First-principles data

Task: estimate the HSE06 ΔSCF on r2SCAN+rVV10 geometries result for a Hf atom (in ClHHfO; bonded to O and Cl, and to 2 O of the surface) of the adsorbed product of the step (O)2HfCl2* + H2O → (O)2HfCl(OH)* + HCl (earlier: HfCl4 binds at O-H and loses Cl as HCl, then the grafted group loses Cl as HCl to another O-H) on hydroxylated m-HfO2(-111) with terminal and bridging OH coverages of 2.3 and 2.3 nm⁻² (coverage 0.76 × 10¹⁴ cm⁻²) (remark: not checked against measurements; the product may have lower forms; less sure for a transition metal in a compound).
Answer: XPS chemical shift of Hf 4f7/2 vs. Hf bonded to 4 Cl in HfCl4(g) -2.49 eV